With r²SCAN shifted to the HSE06 gap, we obtain for Rb2IF7 in C2/c a refractive index at long wavelengths of 1.63, an electronic permittivity of 2.67, a refractive index at 589 nm of 1.66, a birefringence at long wavelengths of 0.045, a birefringence at 589 nm of 0.041 and a Abbe number of 30.
Calculations on Ra2CdAs2 in Cmc21 with r²SCAN+rVV10 shifted to the HSE06 gap yield a refractive index at long wavelengths of 3.13, an electronic permittivity of 9.80, a refractive index at 589 nm of 3.69, a birefringence at long wavelengths of 0.011, a birefringence at 589 nm of 0.340 and an onset of direct absorption at 1 per μm of 0.95 eV.
With r²SCAN+rVV10 shifted to the HSE06 gap, we obtain for Cs2ReBr6 in Fm-3m a refractive index at long wavelengths of 1.97, an electronic permittivity of 3.87, a refractive index at 589 nm of 2.05, a Abbe number of 13, an onset of direct absorption at 1 per μm of 3.07 eV and a calculated onset above band gap of 0.35 eV.
Calculations on CsK3Tl2Cl6 in C2/m with r²SCAN+rVV10 shifted to the HSE06 gap yield a refractive index at long wavelengths of 1.73, an electronic permittivity of 2.98, a refractive index at 589 nm of 1.76, a birefringence at long wavelengths of 0.011, a birefringence at 589 nm of 0.012 and a Abbe number of 29.
Calculations on Na6PdP2 in R-3m with r²SCAN shifted to the HSE06 gap yield a refractive index at long wavelengths of 2.79, an electronic permittivity of 7.77, a refractive index at 589 nm of 3.50, a birefringence at long wavelengths of 0.535, a birefringence at 589 nm of 1.387 and an onset of direct absorption at 1 per μm of 1.27 eV.
With r²SCAN+rVV10 shifted to the HSE06 gap, we obtain for KTl5Cl6 in C2/m a refractive index at long wavelengths of 2.00, an electronic permittivity of 4.02, a refractive index at 589 nm of 2.08, a birefringence at long wavelengths of 0.003, a birefringence at 589 nm of 0.004 and a Abbe number of 17.
With r²SCAN shifted to the HSE06 gap with spin–orbit coupling, we obtain for K2MgPuO6 in Fm-3m a refractive index at long wavelengths of 2.20, an electronic permittivity of 4.84, a refractive index at 589 nm of 2.47, an onset of direct absorption at 1 per μm of 1.94 eV, a calculated onset above band gap of 0.00 eV and an onset of direct absorption at 10 per μm of 2.11 eV.
Calculations on pyrochlore bismuth stannate in Fd-3m with r²SCAN shifted to the HSE06 gap with spin–orbit coupling yield a refractive index at long wavelengths of 2.32, an electronic permittivity of 5.37, a refractive index at 589 nm of 2.42, a Abbe number of 16, an onset of direct absorption at 1 per μm of 3.76 eV and a calculated onset above band gap of 0.38 eV.
Calculations on CeU2O7 in C2/m with r²SCAN+U shifted to the HSE06 gap yield a refractive index at long wavelengths of 2.41, an electronic permittivity of 5.80, a refractive index at 589 nm of 2.96, a birefringence at long wavelengths of 0.202, a birefringence at 589 nm of 0.664 and an onset of direct absorption at 1 per μm of 2.03 eV.
Calculations on NaCuSc2Se4 in Cmcm with r²SCAN shifted to the HSE06 gap yield a refractive index at long wavelengths of 2.78, an electronic permittivity of 7.75, a refractive index at 589 nm of 3.22, a birefringence at long wavelengths of 0.125, a birefringence at 589 nm of 0.120 and an onset of direct absorption at 1 per μm of 1.91 eV.
Calculations on Tl2UI4F2 in C2/m with r²SCAN+U shifted to the HSE06 gap yield a refractive index at long wavelengths of 2.04, an electronic permittivity of 4.17, a refractive index at 589 nm of 2.11, a birefringence at long wavelengths of 0.126, a birefringence at 589 nm of 0.148 and a Abbe number of 20.
Calculations on Fr2KPdF6 in I4/mmm with r²SCAN shifted to the HSE06 gap yield a refractive index at long wavelengths of 1.61, an electronic permittivity of 2.60, a refractive index at 589 nm of 1.63, a birefringence at long wavelengths of 0.015, a birefringence at 589 nm of 0.010 and a Abbe number of 40.
Calculations on RbNaHfS3 in C2/c with r²SCAN+rVV10 shifted to the HSE06 gap yield a refractive index at long wavelengths of 2.11, an electronic permittivity of 4.46, a refractive index at 589 nm of 2.22, a birefringence at long wavelengths of 0.144, a birefringence at 589 nm of 0.196 and a Abbe number of 12.
With r²SCAN shifted to the HSE06 gap, we obtain for behoite (beryllium hydroxide) a refractive index at long wavelengths of 1.53, an electronic permittivity of 2.33, a refractive index at 589 nm of 1.53, a birefringence at long wavelengths of 0.017, a birefringence at 589 nm of 0.016 and a Abbe number of 90. Measurements on it find a refractive index of 1.544 (behoite (β), mean or single listed index).
With r²SCAN+U shifted to the HSE06 gap, we obtain for KTl2UCl6 in C2/m a refractive index at long wavelengths of 1.79, an electronic permittivity of 3.21, a refractive index at 589 nm of 1.85, a birefringence at long wavelengths of 0.022, a birefringence at 589 nm of 0.024 and an onset of direct absorption at 1 per μm of 2.85 eV.
Calculations on NaGdTe2 in R-3m with r²SCAN+rVV10 shifted to the HSE06 gap yield a refractive index at long wavelengths of 2.64, an electronic permittivity of 6.98, a refractive index at 589 nm of 3.06, a birefringence at long wavelengths of 0.182, a birefringence at 589 nm of 0.414 and an onset of direct absorption at 1 per μm of 2.19 eV.